DFT results

crystal & symmetry & system & theory & remark & E_form [eV atom⁻¹] & measured \\
\hline
trigonal TaVN & No. 156 & - & PET-OMat-S (machine-learned potential) & - & -0.9 & - \\
tetragonal Ti5CN4 & No. 139 & - & DFT (LDA) & doubtful: it includes the strain energy of another functional's geometry & -2.1 & - \\
rhombohedral TaNb5Co7 & No. 160 & - & r²SCAN+rVV10 & - & -0.1 & - \\
monoclinic ordered GaGeTe0.5S0.5 & No. 10 & - & PET-OMat-S+D3(BJ) (machine-learned potential) & - & -0.3 & - \\
trigonal AuCuSn2 & No. 164 & - & r²SCAN+SOC & doubtful: it includes the strain energy of another functional's geometry & -0.1 & - \\
tetragonal Si3Ge2Sn & No. 119 & - & DFT (LDA) & doubtful: it includes the strain energy of another functional's geometry & 0.1 & - \\
orthorhombic TiCu5Ag3 & No. 44 & - & DFT-PBEsol & - & 0.1 & - \\
TaRhCu2Ni2 & Imm2 & - & r²SCAN+rVV10 & - & -0.2 & - \\
Sc8Te5S3Se2 & P1 & - & DFT-PBEsol & - & -1.5 & - \\
orthorhombic titanium monoaluminide & No. 51 & - & DFT (r2SCAN) & - & -0.3 & TiAl (δ): formation enthalpy = -73.9 kJ/mol \\
trigonal Nb6WCN6 & No. 156 & - & MS0 & doubtful: it includes the strain energy of another functional's geometry & -1.0 & - \\
monoclinic Hf2ZrTaS8 & No. 12 & - & HSE06+D3(BJ) & doubtful: it includes the strain energy of another functional's geometry & -1.7 & - \\
tetragonal NbAu2 & No. 139 & - & rVV10+SOC & - & -0.2 & - \\
monoclinic Nb2WS5Se & No. 8 & - & rVV10 & - & -1.0 & - \\
trigonal GeSeTe & No. 156 & two-dimensional structure, 1 layer & HSE06+D3(BJ) & doubtful: it includes the strain energy of another functional's geometry & 0.1 & - \\
K5NaP2 & P3m1 & - & DFT-PBEsol & - & -0.2 & - \\
monoclinic Ba2AgIn2 & No. 12 & - & hybrid DFT (HSE06) & doubtful: it includes the strain energy of another functional's geometry & -0.4 & - \\
tetragonal BaGeP2 & No. 122 & - & DFT (LDA) & doubtful: it includes the strain energy of another functional's geometry & -0.6 & - \\
Zr4NbN4 & I4/m & - & vdW-DF3-opt1 & doubtful: it includes the strain energy of another functional's geometry & -1.8 & - \\
HfSi3O8 & Immm & - & DFT-PBEsol & - & -2.9 & - \\
tetragonal CaZn11 & No. 141 & - & r²SCAN-L & doubtful: it includes the strain energy of another functional's geometry & -0.2 & - \\
Rh5SiGe2 & Pmc21 & - & rMS-RPBEl & doubtful: it includes the strain energy of another functional's geometry & -0.6 & - \\
tetragonal Li2AgPSe4 & No. 121 & - & DFT (r2SCAN) & - & -0.7 & - \\
Cd5STeSe3 & Pm & - & DFT-PBEsol & - & -0.5 & - \\